At the HSE06 level, CaBeB2C (Pnma) shows a calculated direct band gap of 1.02 eV.
According to HSE06+D3, LiAuS (Fddd, No. 70) has a calculated direct band gap of 1.78 eV, a ρ of 7.39 g/cm³ and a signed distance to the hull of all other phases (positive above) of 4 meV per atom.
At the GGA-PBE level, Tl4SiS4 (Cc) shows a calculated direct band gap of 2.23 eV.
According to HSE06, scheelite-type NaTcO4 has a calculated direct band gap of 4.21 eV.
At the r²SCAN level, Ti5Sn2S12 (C2/m) shows a calculated direct band gap of 0.53 eV.
According to HSE06, AuAlO3 (C2/m, No. 12) has a calculated direct band gap of 2.98 eV.
At the HSE06 level, BeCO3 (P3_121, No. 152) shows a calculated direct band gap of 8.18 eV.
According to r2SCAN+U+rVV10, YNiO3 (R-3, No. 148) has a calculated direct band gap of 0.52 eV.
At the HSE06 level, cubic antiperovskite Mg3AsN shows a calculated direct band gap of 2.31 eV.
In experiments on Bi2O3 (β, tetragonal, P-421c), the band gap is 2.58 eV. At the HSE06 level, ε-Bi2O3 (Pccn, No. 56) shows a calculated direct band gap of 3.26 eV.
At the HSE06 level, BaGe7P12 (R-3, No. 148) shows a calculated direct band gap of 1.74 eV.
At the HSE06 level, ThSiO4 (I41/amd) shows a calculated direct band gap of 7.00 eV.
At the HSEsol level, Cs3Sb7 (R3m, No. 160) shows a calculated direct band gap of 1.27 eV, a ρ of 4.17 g/cm³ and a signed distance to the hull of all other phases (positive above) of 87 meV per atom.
According to HSE06, Co2OCl2 (P-3m1, No. 164) has a calculated direct band gap of 3.86 eV.
According to HSE06, AuClF (Ibam) has a calculated direct band gap of 2.50 eV.
According to HSE06, CaSnF4 (P4/nmm) has a calculated direct band gap of 4.53 eV.